Within r2SCAN+rVV10, InGa3S4 [P21/m] is found to have an atomic volume of 22.6 Å³ per atom.
Within r2SCANh, VW6O12 [R-3] is found to have an atomic volume of 11.8 Å³ per atom.